{"formula": "Zr₂SnSe₅", "sg": "Cm", "xc": "HSE06", "calculated band gap [eV]": 1.15}